{"compound": "orthorhombic NbCrS4", "space_group": "Cmmm, No. 65", "method": "PBE", "magnetic moment per atom [Bohr magnetons per atom]": 0.44}
{"compound": "BiFeO3", "space_group": "R3m", "system": "at 4 GPa", "method": "PBEsol", "magnetic moment per atom [Bohr magnetons per atom]": 0.54, "lab value": "BiFeO3 (perovskite): saturation moment per atom 0.01 μB (in a saturating field, 5 K, weak ferromagnetism of canted antiferromagnet, epitaxial film, SQUID magnetometry)"}
{"compound": "orthorhombic FeCrNa2O4", "space_group": "Imma, No. 74", "method": "r²SCAN", "magnetic moment per atom [Bohr magnetons per atom]": 0.00}
{"compound": "Fe2Co3Ni3", "space_group": "P4mm", "system": "-2.25% uniaxial strain along [110], other dimensions held", "method": "PBEsol", "magnetic moment per atom [Bohr magnetons per atom]": 1.44}